Computed values

DFT (PBE) run on LiPt4Au2Cd (space group Pmmm, #47) finished: lowest optical phonon frequency at Γ (imaginary shown as negative) = 50.61 1/cm
DFT (PBE) run on LaLuO3 (space group P3m1) finished: lowest optical phonon frequency at Γ (imaginary shown as negative) = 95.53 1/cm
DFT-LDA run on SiGe3 (space group Cmcm, #63) finished: lowest optical phonon frequency at Γ (imaginary shown as negative) = 58.25 1/cm
rigid-ion Morse (force field) run on ZrTiO4 (zirconium titanate) (space group Cmmm, #65), -0.75% strain applied along the [001] axis finished: lowest optical phonon frequency at Γ (imaginary shown as negative) = 178.7 1/cm
DFT (PBEsol) run on ZrNb2 (space group Fd-3m, #227) finished: lowest optical phonon frequency at Γ (imaginary shown as negative) = 106.8 1/cm
DFT-LDA run on rock-salt strontium telluride, under biaxial strain of +1.6% in the (001) plane finished: lowest optical phonon frequency at Γ (imaginary shown as negative) = 111.5 1/cm
PET-MAD-S 1.6 (machine-learned potential) run on HfTiN2 (space group Pmmn, #59), under biaxial strain of -1% in the (001) plane finished: lowest optical phonon frequency at Γ (imaginary shown as negative) = 112.3 1/cm
DFT (PBEsol) run on HgZnTe2 (space group P3m1, #156), +1.5% strain applied along the [0001] axis finished: lowest optical phonon frequency at Γ (imaginary shown as negative) = 24.03 1/cm
DFT-LDA run on WMoSe4 (space group P-6m2, #187) finished: lowest optical phonon frequency at Γ (imaginary shown as negative) = 27.11 1/cm
DFT (PBEsol) run on InAlSe3 (space group R-3, #148) finished: lowest optical phonon frequency at Γ (imaginary shown as negative) = 57.79 1/cm
DFT (PBE) run on wurtzite ZnS (space group P63mc), +2% biaxial strain in the (0001) plane, other dimensions held finished: lowest optical phonon frequency at Γ (imaginary shown as negative) = 70.08 1/cm
PET-OMat-S (machine-learned potential) run on YCoPb5 (space group P4/mmm) finished: lowest optical phonon frequency at Γ (imaginary shown as negative) = 16.18 1/cm